First-principles data

## MgPtAg2 (P4/mmm, #123)
r2SCAN results
reflectance at 450 nm: 55 %
reflectance at 550 nm: 56 %
reflectance at 633 nm: 70 %
reflectance at 650 nm: 72 %

## C16H12ClNOS (P-1, #2)
r²SCAN+rVV10 results
N quadrupolar coupling magnitude: 3.34 MHz
highest zero-field quadrupole resonance frequency of the N nuclei: 2.91 MHz
V_zz at the S nucleus: -24.5 ×10²¹ V/m²
S quadrupolar asymmetry parameter η_Q: 0.71
S quadrupolar coupling magnitude: 41.1 MHz
highest zero-field quadrupole resonance frequency of the S nuclei: 22.2 MHz

## La2Pt3AgAl4 (P-4m2, #115)
r2SCAN results
bulk modulus B_0: 115 GPa

## KMnTc2O8 (P-3m1, #164)
r2SCAN results
K 3p orbital occupancy per atom: 6.0
band center ε_3p − E_F of occupied K states: -14.13 eV
Mn 3d orbital occupancy per atom: 5.1
band center ε_3d − E_F of occupied Mn states: -2.85 eV
Tc 4d orbital occupancy per atom: 4.3
band center ε_4d − E_F of occupied Tc states: -7.30 eV

## C11H13NO2 (C2, #5)
r²SCAN+rVV10 results
m_e* along a: 2.2 mₑ
effective mass of electrons along the crystallographic b axis: 7.5 mₑ

## Rb2CaSnBr6 (P2_1/c, #14)
r²SCAN+rVV10 results
E_above_hull: 24 meV/atom
cohesive energy: 3.38 eV atom⁻¹
mass density: 3.84 g cm⁻³
formation energy E_f calculated with spin–orbit coupling (SOC): -1.747 eV atom⁻¹

## RbSbSe2 (P-1)
r²SCAN+rVV10 results
ΔH_f: -0.82 eV atom⁻¹

## Y3Cu2Ga3 (Cmcm, #63)
r2SCAN results
minimum copper–gallium bond distance d_min: 2.48 Å
minimum yttrium–copper bond distance d_min: 3.01 Å
minimum yttrium–gallium bond distance d_min: 3.02 Å

## Hf2ZrRh3 (P4/mmm, #123)
r2SCAN results
Hf 5d orbital occupancy per atom: 2.9
band center ε_5d − E_F of occupied Hf states: -3.43 eV
Zr 4d orbital occupancy per atom: 2.9
band center ε_4d − E_F of occupied Zr states: -2.26 eV
Rh 4d orbital occupancy per atom: 8.3
band center ε_4d − E_F of occupied Rh states: -3.33 eV

## Ni2PdO4 (Cmmm, #65)
r2SCAN results
average on-site plus induced spin moment μ_s per Ni: 1.85 Bohr magnetons

## Li5WO5 (C2/m, #12)
r²SCAN+U results
conduction-band effective mass: 1.20 mₑ

## Ni5ZnSe (P4/mmm)
r2SCAN results
average QTAIM atomic volume of Ni: 11.4 Å³
average QTAIM atomic volume of Zn: 10.5 Å³
average QTAIM atomic volume of Se: 16.5 Å³

## NaAg2ZnF6 (P2_1/c, #14)
r2SCAN results
V_zz at the Na nucleus: -0.87 ×10²¹ V/m²
Na quadrupolar asymmetry parameter η_Q: 0.92
Na quadrupolar coupling magnitude: 2.19 MHz
highest zero-field quadrupole resonance frequency of the Na nuclei: 1.24 MHz
V_zz at the Ag nucleus: -9.42 ×10²¹ V/m²
Ag quadrupolar asymmetry parameter η_Q: 0.21

## CaIr6In6 (Immm, #71)
r2SCAN results
Ir 5d orbital occupancy per atom: 8.1
band center ε_5d − E_F of occupied Ir states: -2.51 eV
In 5s orbital occupancy per atom: 1.1
band center ε_5s − E_F of occupied In states: -6.17 eV
In 5p orbital occupancy per atom: 2.1
band center ε_5p − E_F of occupied In states: -3.78 eV

## Zr2Te3 (P2_1/m, #11)
r²SCAN+rVV10 results
Re(ε) at 633 nm: 6.1
imaginary dielectric function ε_2(633 nm): 9.0

## ZrPd9Te2 (P4/mmm)
r2SCAN results
volume per atom: 16.6 Å3/atom